Calculated properties

At the DFT (r2SCAN) level, La2Cu3Sn in Fmmm shows a reflectance (450 nm) of 46 %, a reflectance (550 nm) of 51 %, a reflectance (633 nm) of 56 % and a reflectance (650 nm) of 56 %.
According to r2SCAN+rVV10, AuSn3Se2 in I4/mmm has a reflectance (450 nm) of 58 %, a reflectance (550 nm) of 64 %, a reflectance (633 nm) of 65 % and a reflectance (650 nm) of 65 %.
At the DFT (r2SCAN) level, Ge1 Hf1 S1 in P4/nmm shows a reflectance (450 nm) of 44 %, a reflectance (550 nm) of 43 %, a reflectance (633 nm) of 42 % and a reflectance (650 nm) of 41 %.
At the DFT (r2SCAN) level, In4 La3 Pt4 in Immm shows a reflectance (450 nm) of 50 %, a reflectance (550 nm) of 45 %, a reflectance (633 nm) of 47 % and a reflectance (650 nm) of 47 %.
At the DFT (r2SCAN) level, In1 Ir1 Sr1 in Pnma shows a reflectance (450 nm) of 57 %, a reflectance (550 nm) of 61 %, a reflectance (633 nm) of 58 % and a reflectance (650 nm) of 57 %.
At the DFT (r2SCAN) level, In1 La2 N1 in Cmcm shows a reflectance (450 nm) of 43 %, a reflectance (550 nm) of 54 %, a reflectance (633 nm) of 54 % and a reflectance (650 nm) of 54 %.
According to DFT (r2SCAN), Ce3 Ni2 Sn7 in Cmmm has a reflectance (450 nm) of 50 %, a reflectance (550 nm) of 55 %, a reflectance (633 nm) of 57 % and a reflectance (650 nm) of 57 %.
At the DFT (r2SCAN) level, As1 La1 Pt1 in P6_3/mmc shows a reflectance (450 nm) of 42 %, a reflectance (550 nm) of 41 %, a reflectance (633 nm) of 45 % and a reflectance (650 nm) of 46 %.
At the DFT (r2SCAN) level, Ga1 Mg1 Sc1 in P6_3/mmc shows a reflectance (450 nm) of 40 %, a reflectance (550 nm) of 46 %, a reflectance (633 nm) of 54 % and a reflectance (650 nm) of 55 %.
According to DFT (r2SCAN), Nb2VRu3 in P4/mmm has a reflectance (450 nm) of 64 %, a reflectance (550 nm) of 61 %, a reflectance (633 nm) of 61 % and a reflectance (650 nm) of 61 %.
At the DFT (r2SCAN) level, CaGdNi2P2 in P63/mmc shows a reflectance (450 nm) of 38 %, a reflectance (550 nm) of 47 %, a reflectance (633 nm) of 46 % and a reflectance (650 nm) of 46 %.
According to DFT (r2SCAN), Al1 Au2 Mg1 in P4/mmm has a reflectance (450 nm) of 82 %, a reflectance (550 nm) of 85 %, a reflectance (633 nm) of 84 % and a reflectance (650 nm) of 83 %.
At the DFT (r2SCAN) level, O1 Sn3 Ti5 in P6_3/mcm shows a reflectance (450 nm) of 46 %, a reflectance (550 nm) of 48 %, a reflectance (633 nm) of 52 % and a reflectance (650 nm) of 51 %.
At the DFT (r2SCAN) level, Ge2 La1 Mg1 Ru2 in P4mm shows a reflectance (450 nm) of 46 %, a reflectance (550 nm) of 49 %, a reflectance (633 nm) of 47 % and a reflectance (650 nm) of 47 %.
At the DFT (r2SCAN) level, Ag3 Al2 Ca2 in C2/m shows a reflectance (450 nm) of 57 %, a reflectance (550 nm) of 57 %, a reflectance (633 nm) of 65 % and a reflectance (650 nm) of 66 %.
At the DFT (r2SCAN) level, La2 Mg1 Sn9 in P4/mmm shows a reflectance (450 nm) of 70 %, a reflectance (550 nm) of 76 %, a reflectance (633 nm) of 79 % and a reflectance (650 nm) of 79 %.
At the DFT (r2SCAN) level, CaAu5Ge2 in Immm shows a reflectance (450 nm) of 48 %, a reflectance (550 nm) of 60 %, a reflectance (633 nm) of 62 % and a reflectance (650 nm) of 61 %.
At the DFT (r2SCAN) level, Sc3ON2 in Immm shows a reflectance (450 nm) of 8 %, a reflectance (550 nm) of 3 %, a reflectance (633 nm) of 64 % and a reflectance (650 nm) of 69 %.
At the DFT (r2SCAN) level, Ni2 Pt1 in Immm shows a reflectance (450 nm) of 69 %, a reflectance (550 nm) of 69 %, a reflectance (633 nm) of 72 % and a reflectance (650 nm) of 72 %.
According to DFT (r2SCAN), Ta3W13 in Amm2 has a reflectance (450 nm) of 52 %, a reflectance (550 nm) of 54 %, a reflectance (633 nm) of 58 % and a reflectance (650 nm) of 58 %.
At the DFT (r2SCAN) level, Al4 Au3 Ge1 La2 in P-4m2 shows a reflectance (450 nm) of 53 %, a reflectance (550 nm) of 53 %, a reflectance (633 nm) of 51 % and a reflectance (650 nm) of 51 %.
According to DFT (r2SCAN), Ni5Al3 in Pbam has a reflectance (450 nm) of 48 %, a reflectance (550 nm) of 59 %, a reflectance (633 nm) of 61 % and a reflectance (650 nm) of 62 %.
According to DFT (r2SCAN), Ba3 In2 O6 Y1 in P-3m1 has a reflectance (450 nm) of 23 %, a reflectance (550 nm) of 14 %, a reflectance (633 nm) of 13 % and a reflectance (650 nm) of 13 %.
At the DFT (r2SCAN) level, Mg1 Pd1 Y1 Zn1 in F-43m shows a reflectance (450 nm) of 24 %, a reflectance (550 nm) of 53 %, a reflectance (633 nm) of 69 % and a reflectance (650 nm) of 72 %.